Calculated properties

With r²SCAN, we obtain for B(Si)–C(Si) in Si a relative energy of the most stable configuration found at 3.85 Å separation (q = -1, closest pair set to zero) of -0.59 eV, a relative energy of the most stable configuration found at 4.52 Å separation (q = -1, closest pair set to zero) of -0.76 eV and a relative energy of the most stable configuration found at 5.45 Å separation (q = -1, closest pair set to zero) of -0.73 eV.

Calculations on Ca(Ga)–S(N) in GaN with r²SCAN yield a relative energy of the most stable configuration found at 3.23 Å separation (q = 0, closest pair set to zero) of -0.35 eV, a relative energy of the most stable configuration found at 3.73 Å separation (q = 0, closest pair set to zero) of -0.02 eV, a relative energy of the most stable configuration found at 3.74 Å separation (q = 0, closest pair set to zero) of 0.06 eV and a relative energy of the most stable configuration found at 4.54 Å separation (q = 0, closest pair set to zero) of 0.19 eV.

Calculations on Lu(Hf)–Y(Hf) in m-HfO2 with r²SCAN yield a relative energy of the most stable configuration found at 4.54 Å separation (q = -2, closest pair set to zero) of -0.06 eV.

With r²SCAN, we obtain for Ta(Zr)–V(O) in m-ZrO2 a relative energy of the most stable configuration found at 3.61 Å separation (q = +3, closest pair set to zero) of 0.04 eV, a relative energy of the most stable configuration found at 3.75 Å separation (q = +3, closest pair set to zero) of -0.06 eV, a relative energy of the most stable configuration found at 3.96 Å separation (q = +3, closest pair set to zero) of 0.01 eV, a relative energy of the most stable configuration found at 4.31 Å separation (q = +3, closest pair set to zero) of -0.08 eV, a relative energy of the most stable configuration found at 4.57 Å separation (q = +3, closest pair set to zero) of -0.06 eV and a relative energy of the most stable configuration found at 4.81 Å separation (q = +3, closest pair set to zero) of -0.05 eV.

Calculations on S on O's site next to S on O's site in wurtzite ZnO (space group P63mc) with r²SCAN yield a relative energy of the most stable configuration found at 4.56 Å separation (q = 0, closest pair set to zero) of -0.10 eV.

Calculations on Ge(Al)–Hf(Al) in AlN with r²SCAN yield a relative energy of the most stable configuration found at 4.37 Å separation (q = +2, closest pair set to zero) of -0.21 eV.

With r²SCAN, we obtain for Cl(O)–Si(Ga) in β-Ga2O3 a relative energy of the most stable configuration found at 3.3 Å separation (q = +2, closest pair set to zero) of -0.77 eV, a relative energy of the most stable configuration found at 3.55 Å separation (q = +2, closest pair set to zero) of -0.75 eV, a relative energy of the most stable configuration found at 4.29 Å separation (q = +2, closest pair set to zero) of -0.78 eV and a relative energy of the most stable configuration found at 4.49 Å separation (q = +2, closest pair set to zero) of -0.85 eV.

Calculations on Ge(Si)–P(Si) in 4H-SiC with r²SCAN yield a relative energy of the most stable configuration found at 4.36 Å separation (q = +1, closest pair set to zero) of 0.02 eV.

With r²SCAN, we obtain for S(As)–S(As) in GaAs a relative energy of the most stable configuration found at 5.67 Å separation (q = +2, closest pair set to zero) of -0.10 eV.

With r²SCAN, we obtain for B on Ge's site next to C on Si's site in zinc-blende SiGe (space group F-43m) (an ordered alloy) (remark: B_Ge–C_Si(-1) can rearrange into a lower defect) a relative energy of the most stable configuration found at 4.6 Å separation (q = -1, closest pair set to zero) of -0.63 eV.